Simulation summary

Calculations on Ra2MnTaO6 in I4/mmm with r2SCAN+U yield an electron effective mass in the ab plane of 0.34 m_0.
Calculations on YPdTeO6 in P-31c with r2SCAN yield an electron effective mass in the ab plane of 5.7 m_0.
With r2SCAN, we obtain for KPtAtO6 in P312 an electron effective mass in the ab plane of 4.0 m_0 and an electron effective mass m_e* along the c direction of 2.0 m_0.
With r2SCAN, we obtain for CaSiTeO6 in P-31c an electron effective mass in the ab plane of 0.51 m_0 and an electron effective mass m_e* along the c direction of 1.1 m_0.
With r2SCAN+U, we obtain for UNb3O10 in Fddd an electron effective mass m_e* along the c direction of 0.82 m_0, an electron m* (∥ b) of 1.4 m_0 and an electron mass parallel to the a-axis of 1.9 m_0.
With r2SCAN, we obtain for RbHgRu2O8 in C2/m an electron m* (∥ b) of 2.2 m_0, a m_e* at 12° from c of 20 m_0 and a conduction-band effective mass 12° off the bc-plane normal of 40 m_0.
With r2SCAN, we obtain for Na2Li2PdO4 in C2/m an electron m* (∥ b) of 0.80 m_0, an electron effective mass m_e* along the c direction of 0.91 m_0 and an electron effective mass perpendicular to the bc plane of 11 m_0.
Calculations on C2H4N5NaO6 in C2/c with r2SCAN+rVV10 yield a conduction-band effective mass 5° off the bc-plane normal of 3.4 m_0, a m_e* at 5° from c of 22 m_0 and an electron m* (∥ b) of 42 m_0.
Calculations on Ta4Pt5Sn5 in I-4 with r2SCAN yield an electron effective mass in the ab plane of 1.6 m_0 and an electron effective mass m_e* along the c direction of 0.60 m_0.
With r2SCAN+rVV10, we obtain for C8H7BrO2Ru in P-1 an electron effective mass at 4° from [110] of 1.2 m_0 and an electron effective mass at 10° from [1−10] of 9.8 m_0.
With r2SCAN+rVV10, we obtain for SiP in R3m an electron effective mass in the ab plane of 0.25 m_0 and an electron effective mass m_e* along the c direction of 0.88 m_0.
Calculations on Na3LaAc2S6 in C2/m with r2SCAN+rVV10 yield an electron effective mass perpendicular to the ab plane of 0.62 m_0, an electron m* (∥ b) of 0.63 m_0 and an electron mass parallel to the a-axis of 0.63 m_0.